Computed values

formula & symmetry & theory & calculated excess of the least direct gap over the band gap by G0W0, before the exciton [eV] \\
\hline
Y3Si6N11 & P4bm & G0W0 from r2SCAN & 0.06 \\